1. Pb$_2$Ti$_6$O [P-3m1, no. 164]: DFT-HSE06 average DOS within approximately ±0.4 eV of the Fermi level 0.619 states/eV per atom
2. PdRu$_3$Ti$_8$ [P4/mmm, no. 123], neutral Ti on the Ru site (site 1 of 2), 48-atom simulation cell: DFT-PBEsol average DOS within approximately ±0.4 eV of the Fermi level 0.982 states/eV per atom